Computed values

We ran LDA on a (001)-oriented surface of cubic YP (Fm$\bar{3}$m, no. 225) (14.0 Å thin film) and found that its surface energy is 0.9 J/m2. When a slab model of the (110) surface of NiFe (thickness ≈ 10 Å) is calculated with PBEsol, the density of states within about 0.2 eV of the Fermi level is 0.870 states/eV per atom and the largest spin moment on one atom is 2.921 μB. When orthorhombic BaPbHf$_2$O$_6$ (Amm2, no. 38) is calculated with AM05, the volume is 14 Å³/atom. When orthorhombic AlIn$_2$GaAs$_2$P$_2$ (Cmm2, no. 35) is calculated with r2SCAN, the mean distance from P to its 4 nearest neighbours is 2.478 Å. We ran PBEsol on Bi substituting for Ge (site 2 of 2) in GeSi2N4 (Pm) (12.5% Bi) and found that its net spin moment of the cell is 1 μB and its largest spin moment on one atom is 0.165 μB. We ran r2SCAN+rVV10 on a sheet of rhombohedral BiI3 (R-3) (1 layer) and found that its electron affinity is 3.8 eV. When a two-dimensional (2D) nanosheet of monoclinic As$_2$Se$_3$ (C2/m, no. 12) (2 ML) is calculated with LDA, the electron affinity is 4.5 eV. We ran PBE on cubic Li$_4$Zn$_4$AsP$_3$ (P$\bar{4}$3m, no. 215) (remark: doubtful) and found that its static dielectric constant is 17. When orthorhombic B$_3$N$_2$As (Imm2, no. 44) is calculated with PBE, the lattice constant a is 2.860 Å, the lattice constant b is 8.619 Å, the lattice constant c is 4.046 Å, the density is 4.508 g/cm³, the mean distance to the nearest neighbour is 1.668 Å and the shortest distance between two atoms is 1.604 Å. When a (110)-oriented surface of cubic Ru$_2$FeSn (Fm$\bar{3}$m, no. 225) (8.7 Å thin film) is calculated with PBE, the work function is 4.5 eV. We ran LDA on a neutral native silicon interstitial ($\mathrm{Si_{i}}$) in tetragonal SnSi$_4$Ge$_5$ (I$\bar{4}$m2, no. 119) (30-atom supercell, referenced to the pure elements) (remark: doubtful: it includes the strain energy of another functional's geometry) and found that its formation energy is 3.2 eV. We ran PBE on a neutral zinc antisite on the lithium site ($\mathrm{Zn_{Li}}$) in cubic Li$_6$ZnCl$_8$ (Fm$\bar{3}$m, no. 225) (30 atoms/cell) (remark: doubtful) and found that its net spin moment of the cell is 0.111 μB and its largest spin moment on one atom is 0.042 μB. When a titanium-on-yttrium substitution ($\mathrm{Ti_{Y}}$) in M-type YTaO$_4$ (25% Ti doping) is calculated with PBE, the lattice constant a is 6.939 Å, the lattice constant b is 10.93 Å, the lattice constant c is 5.045 Å, the mean distance from the doped site to its 8 nearest neighbours is 2.271 Å and the change in volume per atom is -3.587 %. We ran PBEsol on a (10$\bar{1}$0)-oriented surface of rhombohedral ScInN$_2$ (R$\bar{3}$m, no. 166) (4.7 Å thin film) and found that its mean distance to the nearest neighbour is 2.093 Å, its distance between the film's outermost nuclei is 4.968 Å and its shortest distance between two atoms is 1.975 Å. We ran r2SCAN on Sn substituting for P in TaPO5 (C2/c) (1 in 4) and found that its net spin moment of the cell is 0.999 μB and its largest spin moment on one atom is 0.695 μB. When a neutral Zr vacancy in alpha-Zr (P63/mmc) (36-atom cell) is calculated with PBE, the density of states within about 0.4 eV of the Fermi level is 1.145 states/eV per atom.